Computed values

With transition-state theory with Eckart tunneling on PBE0-D3(BJ)//ωB97X-D3(BJ), we obtain for the gas-phase formation of RuOClF3 and SiCl3F from RuOF4 and SiCl4 via ligand exchange (remark: not checked against measurements) a log10 k at 100 °C (high-pressure limit, k in cm³ molecule⁻¹ s⁻¹) of -23.8, a log10 k at 200 °C (high-pressure limit, k in cm³ molecule⁻¹ s⁻¹) of -21.9, a log10 k at 300 °C (high-pressure limit, k in cm³ molecule⁻¹ s⁻¹) of -20.6 and a log10 k at 400 °C (high-pressure limit, k in cm³ molecule⁻¹ s⁻¹) of -19.7.